First-principles data

formula, space group, functional, result
La4In5Ge2, P2/m, DFT (r2SCAN), density of electronic states at εF 0.56 per eV per atom
hexagonal TiNiP, P-62m, DFT (r2SCAN), C_abs/V of a small sphere in water (400–700 nm) 11 μm²/μm³; C_abs/V of a small sphere in water (700–1350 nm) 5.2 μm²/μm³
orthorhombic La2PtCuSn4, Amm2, DFT (r2SCAN), minimum Cu–Sn interatomic distance 2.51 Å; minimum Pt–Sn interatomic distance 2.60 Å; minimum La–Sn interatomic distance 3.44 Å
HfCoRhSn, F-43m, DFT (r2SCAN), reflectance at a wavelength of 450 nm 44 %; reflectance at a wavelength of 550 nm 57 %; reflectance at a wavelength of 633 nm 50 %; reflectance at a wavelength of 650 nm 49 %